First-principles data

* tetragonal HfZr2GeO8 (P-4m2, tetragonal): MACE-MPA-0 (machine-learned potential) volume 11.4 Å³/atom